Calculated properties

At the DFT-PBEsol level, a neutral titanium-on-germanium antisite in ordered TiSi0.5Ge0.5 in C2/m, monoclinic (biaxially strained by +2.4% in the (001) plane (ordered-cell indices), supercell of 36 atoms) shows a density of states within about 0.4 eV of the Fermi level of 0.727 states/eV per atom.
According to PBE+rVV10L, gallium incorporated on the germanium sublattice (3-fold site) in Pd6Ge2Si in P-6, hexagonal (x_Ga = 25%) has a density of states within about 0.4 eV of the Fermi level of 0.278 states/eV per atom.
According to GFN1-xTB (tight binding), a neutral Pt interstitial in Pt5S2Se8 in P-3m1 (45-atom cell) has a density of states within about 0.4 eV of the Fermi level of 0.385 states/eV per atom.
At the DFT-r2SCAN level, a neutral titanium vacancy (next to 6 S) in a sheet of Ti3S5Se (27-atom host supercell) (remark: doubtful: the average over energy may be far from the value at the Fermi level itself, and can even change the other way) shows a density of states within about 0.4 eV of the Fermi level of 0.031 states/eV per atom.
According to DFT (LDA), Mo2CSi in P-6m2, hexagonal has a density of states within about 0.4 eV of the Fermi level of 0.475 states/eV per atom.
According to DFT (LDA), CaCu5-type YNi5 has a density of states within about 0.4 eV of the Fermi level of 1.249 states/eV per atom, a spin polarisation near the Fermi level of -5.62 % and a largest spin moment on one atom of 0.077 μB.
At the RPBE level, MAX-phase Ti2AlN shows a density of states within about 0.4 eV of the Fermi level of 0.445 states/eV per atom.
At the DFT (LDA) level, a neutral O vacancy (next to 3 Nb) in NbWO4 in P-6m2 (24-atom cell) (remark: doubtful) shows a density of states within about 0.4 eV of the Fermi level of 0.329 states/eV per atom.
At the vdW-DF level, Ta6CN2 in P312 shows a density of states within about 0.4 eV of the Fermi level of 0.311 states/eV per atom.
According to DFT-PBEsol, NiIr3 in Pm-3m, cubic has a density of states within about 0.4 eV of the Fermi level of 1.468 states/eV per atom, a spin polarisation near the Fermi level of -2.67 % and a largest spin moment on one atom of 0.631 μB.
At the revPBE+D3(BJ) level, Ga4Sb3P in P-43m (remark: doubtful) shows a density of states within about 0.4 eV of the Fermi level of 0.037 states/eV per atom.
At the DFT (LDA) level, a neutral silicon vacancy (site 2 of 6) in Pt3Ni5Si8 in Cm, monoclinic (32-atom host supercell) shows a density of states within about 0.4 eV of the Fermi level of 0.308 states/eV per atom.